DFT results

- Mg3Hf2Ta2S8 (Cm, monoclinic): PBEsol density 6.77 g/cm³